Computed values

When the I2 stacking fault on (0001) in ZnO (P63mc) is calculated with LDA on r2SCAN geometries (remark: the same calculation in r2SCAN missed its lab check), the fault energy per unit area is 51.5 mJ/m².